According to GGA-PBEsol, cubic lead titanium oxide (relaxed from Pmmm) (remark: doubtful: it includes the strain energy of another functional's geometry) has an energy relative to the P4mm phase of 12.45 meV atom⁻¹.

According to GGA-PBE, HfWO4 (Pc) (-0.75% (100) biaxial strain) has an energy relative to the unstrained structure of 1.693 meV atom⁻¹ and an average of the two in-plane principal stresses (tension taken as positive) of -2.565 GPa.

According to r2SCAN+D3(BJ), HfZrTa2Se8 (P2/m) (+1.5% (001) biaxial strain) has an a-axis length of 6.375 Å, a lattice parameter b of 3.659 Å, a c-axis length of 12.36 Å, a mass density of 7.277 g/cm3, a ⟨dNN⟩ of 2.621 Å and a shortest Zr–neighbor distance in the first coordination shell of 2.681 Å.

At the GGA-PBEsol level, La2YScO6 (P3m1) shows a theoretical Eg^dir of 3.425 eV.

At the r²SCAN level, BNbC2 (P3m1) shows a mass density of 5.135 g/cm3, a ⟨dNN⟩ of 1.849 Å, an a-axis length of 3.046 Å, a c-axis length of 10.28 Å and a mean Nb-site bond distance (CN = 4) of 2.038 Å.

At the r²SCAN level, cubic perovskite caesium cadmium fluoride (+2% (001) biaxial strain) shows a wavenumber of the lowest-lying optical phonon at the Brillouin zone centre (negative if imaginary) of 77.49 1/cm.

According to PET-OMat-S+D3(BJ) (machine-learned potential), InGa2AlTe4 (P3m1) has a B0 of 27 GPa.

At the GW (G0W0@LDA) level, Al2PAs (P3m1) (+2.4% shear strain between [1-100] and [0001]) shows a theoretical Eg^dir of 2.417 eV.